Cd on free-standing 1L h-BN with a V_B whose 3 under-coordinated rim atoms are replaced by O, activated state for permeation through the membrane
functional: r²SCAN+rVV10
energy cost of deforming the sheet: 6.97 eV

dehydrated amorphous SiO₂ with strained, exposed Si sites and 1.4 free OH/nm², F atom (in F3Si; bonded to Si; one of 3 alike) of reacted SiF4 (split into F3Si (on O) and F (on Si)), areal coverage of 0.69 per square nanometer
functional: r²SCAN+rVV10
remark: one small patch, and a learned potential made the glass; the surface is metastable, as it has a lower form; other products may be lower
r(F-Si): 1.57 Å
height relative to the topmost heavy atom of the surface before adsorption: -1.3 Å

TiN(111) surface with 1 ML of NH at the lattice positions of the next N layer, butanethiol adsorbed, 0.93 nm² periodic slab model
functional: rev-vdW-DF2//r²SCAN+rVV10
remark: not checked against measurements
molecular adsorption energy (negative if bound): -0.52 eV

Hf₂Cd (#139), relaxed using the r2SCAN functional
functional: HSE06 + Boltzmann transport with a constant mean free path
remark: the same calculation in r2SCAN missed its lab check; a component's sign depends on the scattering that is assumed
ordinary low-field Hall coefficient RH for B ∥ a at 295 K (negative for electrons): 11.2 ×10⁻¹⁰ m³/C
ordinary weak-field Hall coefficient at 295 K with the field along the c axis (negative for electron-like carriers): -3.98 ×10⁻¹⁰ m³/C
low-field ordinary Hall constant at 295 K, averaged over field directions (positive if hole-like): 6.15 ×10⁻¹⁰ m³/C

Mo((CH3)3CN)2 adsorbed on Mo(321)
functional: rev-vdW-DF2
q_ads (Bader): -1.33 e
adsorption-induced work function change at a coverage of one adsorbate per 1.67 nm²: -0.79 eV
highest harmonic wavenumber of the adsorbate: 3018 cm^-1

ZrO₂, tetragonal, S.G. P42/nmc, cation sites 6.25% Al and 6.25% Ta, stress-free, Zr₂₈Al₂Ta₂O₆₄ SQS supercell, one configuration
functional: r²SCAN+rVV10
remark: the tetragonal cell is distorted, and is tetragonal only on average; the cell is held, and may deform if free
mean BEC of Al: 3.27 e
mean BEC of Zr: 5.39 e
mean BEC of Ta: 6.31 e
mean BEC of O: -2.66 e

bare (0001)-oriented ruthenium surface, ordered monolayer of the thiol C12H23F3S (R-SH → RS* + ½ H2, R = 12,12,12-trifluorododecyl), 1-molecule cell, 3.17 molecules/nm²
functional: r²SCAN+rVV10 on rev-vdW-DF2 geometries
remark: this kind of calculation missed its lab check; such changes were mostly too negative
work function shift relative to the uncoated surface: -0.27 eV

reaction cyclo[CH(SiCl)CHCHCHCH]* → (Cp)* + SiCl* on Si-terminated NiSi₂(111)
functional: harmonic transition-state theory on rev-vdW-DF2
remark: this method missed its lab check on barriers
decadic logarithm of the forward rate coefficient in s⁻¹ at 200 °C: 6.8
decadic logarithm of the forward rate coefficient in s⁻¹ at 300 °C: 8.1
decadic logarithm of the forward rate coefficient in s⁻¹ at 400 °C: 9.1
log10(k_rev/s⁻¹) at 300 °C, per site at unit coverages: 8.9

gas-phase reaction SiH(OMe)3 → Si(OMe)3 + H
functional: CCSD(T)//PBE0-D3(BJ)
enthalpy of bond dissociation at 298 K: 408.9 kJ/mol

3C-SiC, La_Si, charge state -1
functional: PBEsol (partly with r²SCAN force constants) + T-matrix
remark: not checked against measurements; the defect's scattering is probably a little low; a weak resonance can come from the cell's size; from a small supercell, whose images affect the defect strongly
resonant frequency of phonon–defect scattering: 3.0 THz

h-BN-like AlN constrained to flat layers with 25% cation-site B forming continuous columns along [0001], Al₃₆B₁₂N₄₈ periodic cell, no epitaxial constraint, relaxed lattice
functional: r²SCAN+rVV10
remark: the same calculation in HSE06 missed its lab check
calculated electronic band gap (counting any defect levels): 2.2 eV

a-InGaZnO₄ cooled at a rate of 270 × 10¹² K/s, O atom (neighbours Ga at 1.84 Å (which has 4 O), In at 2.10 Å (5 O), In at 2.13 Å (6 O)), pristine, quenched model 8
functional: LAK ΔSCF on r²SCAN geometries
remark: not checked against measurements; a learned potential made the glass
O 1s binding energy relative to the average for oxygen in the defect-free film: 0.28 eV